Computed values

Q: What does DFT-r2SCAN give for a Cd-for-Mg substitution (Cd_Mg) in CaMg4Sn3 intermetallic (P4/mmm) (6.25% Cd doping)?
A: The lattice parameter a is 4.725 Å, the cell parameter along the c axis is 9.519 Å, the average distance from the dopant site to its 4 nearest neighbors is 2.941 Å and the change in cell volume per atom is 0.057 %.

Q: What does DFT-r2SCAN give for BaTi2AlO6 (barium titanium aluminum oxide) (Cm)?
A: The lattice parameter a is 9.138 Å, the lattice parameter b is 5.620 Å and the cell parameter along the c axis is 5.305 Å.

Task: estimate the DFT-r2SCAN result for a Nb-for-Ta substitution (Nb_Ta) in TaFeRhZn intermetallic (F-43m) (1 in every 8 substituted).
Answer: lattice parameter a 6.021 Å, average distance from the dopant site to its 8 nearest neighbors 2.610 Å and change in cell volume per atom 0.029 %

Q: What does DFT-PBEsol give for MnFe2Ni (P-6m2) (remark: doubtful)?
A: The lattice parameter a is 2.444 Å, the cell parameter along the c axis is 7.849 Å, the ρ is 9.219 g/cm3, the ⟨dNN⟩ is 2.392 Å and the closest atom–atom distance is 2.375 Å.